Calculated properties

* single Co atom on freestanding graphene with a double vacancy, at the transition state for crossing the sheet: r²SCAN+rVV10 (remark: the spin state depends on the k-mesh) Hirshfeld moment on Co 1.43 Bohr magnetons, total magnetic moment 1 Bohr magnetons